Within PET-OMat-S (machine-learned potential), TiNbNi4Al2 (R-3m, #166) is found to have an elastic stiffness coefficient c44 of 48.09 GPa. Within r²SCAN, CsInMo2O8 (P-3m1, #164) is found to have a theoretical direct gap Eg,dir of 4.628 eV. GaB3N2P2 (Amm2, #38) was studied in DFT-LDA, where its volume equals 10.1 Å³ per atom. HfNbN2 (P-6m2) was studied in MACE-MPA-0 (machine-learned potential), where its volume equals 11.1 Å³ per atom. Within PET-OMat-S (machine-learned potential), Ti3NbN4 (R-3m, #166) (biaxially strained by +4.5% in the (0001) plane, cell otherwise fixed) is found to have a ΔE vs. the undeformed cell of 69.34 meV/atom and a mean in-plane stress (negative in compression) of 22.68 GPa. Within SevenNet-l3i5 (machine-learned potential), InZnAs (F-43m, #216) (using the LiZnAs cell parameters) is found to have an elastic stiffness coefficient c11 of 142.0 GPa, an elastic stiffness coefficient c12 of 183.8 GPa and an elastic stiffness coefficient c44 of -37.97 GPa. Ba6SiGeO10 (I-42m, #121) (biaxial ε∥ = +1%, (110) plane) was studied in MACE-MPA-0 (machine-learned potential), where its ΔE vs. the undeformed cell equals 1.286 meV/atom and its mean in-plane stress (negative in compression) equals 1.141 GPa. Within r²SCAN, NiCu2Al3 (Fmm2) (on the lattice of IrCu2Al3) is found to have a theoretical E_gap of 0.00 eV.